Calculated properties

Within r2SCAN, Ta5WAs2 [Immm] is found to have an electrons per atom (filled shells, As 4p) of 3.7 and a band centre from the Fermi level (filled shells, As 4p) of -4.41 eV.